DFT results

monoclinic zirconium oxide, substitutional Ge on the Zr site neighboring substitutional Al on the Zr site, charge 0, spin 1/2, about C1 symmetry, nucleus: Zr with 7 O at 2.03 to 2.29 Å, 2.21 Å from the atom with the most spin / r2SCAN on HSE06 geometries (remark: a lower, rearranged state exists; the isotropic part is numerically unsure by about 3 MHz; the isotropic part lacks core polarization; in a test radical the isotropic part was over 25% off the all-electron value) / ⁹¹Zr isotropic hyperfine coupling constant: 4.17 MHz
zircon-type ZrSiO$_{4}$, vacancy on the O sublattice neighboring substitutional N on the O site, charge 0, spin 1/2, about Cs symmetry, nucleus: Zr with 7 O at 2.06 to 2.24 Å, 3.76 Å from the atom with the most spin / PBEsol on HSE06 geometries (remark: this charge is never the stable one; the isotropic part is numerically unsure by about 3 MHz; the isotropic part lacks core polarization) / ⁹¹Zr isotropic hyperfine coupling constant: -25.6 MHz